1. Ga1 La3 O6 (Cmc21), gallium self-interstitial: r2SCAN with HSE06 band edges (remark: further charges may be stable) zero-phonon line for hole capture in charge state +1 2.75 eV, lattice relaxation energy for hole capture by the +1 charge state 1.21 eV, average vibrational quantum for hole capture by a center of charge +1 50 meV, lower bound on the Huang–Rhys factor S for hole capture in charge state +1 24.1, classical hole capture barrier from the configuration coordinate diagram (initial charge +1) 0.49 eV, vertical emission energy for radiative hole capture by the +1 state 1.54 eV
2. Mg4MnTe4Se (I-4), (132) surface, ending in Mg over Mg2MnTe4Se, from the bulk band edges: r2SCAN+rVV10 electron affinity χ 3.33 eV
3. Lu1 O6 Y3 (C2), magnesium atom occupying a lutetium lattice site, Wyckoff 4c, x = 0.25, y = 0.28, z = 0.22, in the chemical potential limit that most favors the defect: r2SCAN with HSE06 band edges defect formation energy at the valence band maximum (q = +1) 1.38 eV, defect formation energy at the valence band maximum (q = 0) 2.23 eV, defect formation energy at the valence band maximum (q = -1) 3.42 eV
4. Ru2HfSi (Fm-3m), Sb on Si's site, in the growth that favours it most: r2SCAN with HSE06 band edges defect formation energy at the valence band maximum (q = +1) 0.36 eV, defect formation energy at the valence band maximum (q = 0) 1.19 eV
5. wurtzite AlN, germanium atom occupying an aluminum lattice site next to a scandium atom occupying an aluminum lattice site: HSE06 metastable (0/+) thermodynamic transition level above the valence band edge 4.88 eV, metastable (0/+) thermodynamic transition level below the conduction band edge 0.72 eV, metastable (-/0) thermodynamic transition level above the valence band edge 4.34 eV, metastable (-/0) thermodynamic transition level below the conduction band edge 1.26 eV
6. BaHf(PO4)2 (P-3m1), O vacancy: DD-RSH-CAM (remark: further charges may be stable; The perfect crystal gains by a distortion that a defect or a carrier set off in another calculation, so it is probably unstable at 0 K, and these numbers are for the undistorted form; From another starting structure this defect rearranged the whole cell, so a lower form exists, its energies are upper limits, and its levels may be wrong) (+/2+) thermodynamic transition level above the valence band edge 3.81 eV, (+/2+) thermodynamic transition level below the conduction band edge 4.96 eV, (0/+) thermodynamic transition level above the valence band edge 4.49 eV, (0/+) thermodynamic transition level below the conduction band edge 4.28 eV
7. Mg1 N2 Sn1 (I-42d), lithium atom occupying a magnesium lattice site: HSE06 (-/0) thermodynamic transition level above the valence band edge 0.77 eV, (-/0) thermodynamic transition level below the conduction band edge 1.41 eV
8. Bi2Al4O9 (Pbam), self-trapped electron: r²SCAN trapping energy 0.15 eV, Ec − Et 1.18 eV, energy cost of the lattice distortion 1.03 eV
9. Ag2SnTe2Se (Cmc21), (100) surface, ending in Te over Ag, from the bulk band edges: r2SCAN+rVV10 electron affinity χ 4.88 eV
10. P2 Sr2 Zn1 (Cmc21), vacancy on the strontium sublattice, 4a (0, 0.03, 0): r2SCAN+rVV10 with HSE06 band edges PL band width W(300 K) for electron capture by the +2 state 0.28 eV
11. rutile (TiO2), niobium atom occupying a titanium lattice site next to a vacancy on the titanium sublattice: r²SCAN (remark: sensitive to the host's soft mode) metastable (2-/-) thermodynamic transition level above the valence band edge 0.52 eV, metastable (3-/2-) thermodynamic transition level above the valence band edge -0.46 eV
12. C1 Mg1 N2 (P63/mmc), dysprosium atom occupying a magnesium lattice site: r2SCAN with HSE06 band edges (remark: further charges may be stable) full width at half maximum of the emission band at 300 K for hole capture at charge -1 0.90 eV
13. C16H6O8Pb2 (C2/m): r2SCAN+rVV10 with HSE06 band edges p-type doping limit above the VBM 0.80 eV, EC − EF at the n-type dopability limit 0.61 eV
14. BiAsS3 (Pnma), (100) surface, ending in S over As (out of AsS), S, S (out of AsS) and 2 Bi, from the bulk band edges: HSE06 electron affinity χ 4.87 eV
15. SrZrO3 (Pnma), (010) surface, ending in SrO over O, from the bulk band edges: r²SCAN ionisation energy 4.37 eV
16. Ag1 As1 In2 S2 (I-4m2), magnesium atom occupying an indium lattice site, growth conditions giving the lowest defect formation energy: r2SCAN+rVV10 with HSE06 band edges defect formation energy at the valence band maximum (q = 0) 1.69 eV, defect formation energy at the valence band maximum (q = -1) 1.75 eV